With DFT (r2SCAN), we obtain for SiC (Cm) a mean C-site bond distance (CN = 4) of 1.770 angstrom.